Simulation summary

GGA-PBEsol gives Br substituting for As in B8 AlAs (1 of 24 replaced) a substitution energy of -0.6 eV. HSE06 predicts that Cl substituting for S (site 2 of 4) in tetragonal Hg3S7Zn4 [I-4m2] (1 of 14 replaced) (remark: doubtful: it includes the strain energy of another functional's geometry) has a substitution energy of 0.9 eV. GGA-PBEsol gives Al substituting for Ga in Ba2Au6ZnGa [R-3m] (1 in 4) a substitution energy of -0.4 eV. GGA-PBEsol gives Sb substituting for W (next to 1 C and 5 N) in NbW3CN3 [Cm] (1 in 9) a substitution energy of 4.1 eV. GGA-PBEsol gives Os substituting for Fe in orthorhombic FeIrPtV [Pmmm] (1 of 8 replaced) (remark: doubtful) a substitution energy of 0.4 eV. WC predicts that Mo substituting for Ti in CGaTi2 MAX phase [P63/mmc] (1 of 16 replaced) (remark: doubtful: it includes the strain energy of another functional's geometry) has a substitution energy of 0.7 eV. PET-OMat-S (machine-learned potential) predicts that Ni substituting for As in trigonal AsBaSb [P3m1] (1 of 9 replaced) has a substitution energy of 0.0 eV. OFR2 gives Mg substituting for Ag (next to 5 Ag and 7 Al) in monoclinic Ag4Al5 [C2/m] (1 of 12 replaced) (remark: doubtful: it includes the strain energy of another functional's geometry) a substitution energy of 0.0 eV.